{"compound": "the gas-phase protolysis PtF6 + HCOOH → Pt(HCOO)F5 + HF", "method": "ωB97X-D3(BJ)", "length of the reacting Pt–F bond in the first reactant [angstrom]": 1.82, "Mayer bond order in reactant 1 of the Pt–F bond involved in the reaction": 0.93, "Hirshfeld atomic charge on platinum in reactant 1 [e]": 1.05, "length of the reacting H–O bond in the second reactant [angstrom]": 0.97, "BO_Mayer(H–O) of the reacting bond in reactant 2": 0.95}